First-principles data

We ran r2SCAN on HSE06 geometries on gallium-site cadmium adjacent to gallium-site magnesium in gallium mononitride (charge -1, spin 1/2, about Cs symmetry, nucleus: Mg with 4 N at 2.02 to 2.05 Å, part of the defect, 2.05 Å from the atom with the most spin) and found that its ²⁵Mg quadrupolar coupling constant C_Q is 6.83 MHz and its spin-up minus spin-down electron count in the atom's Voronoi cell is 0.002 electrons.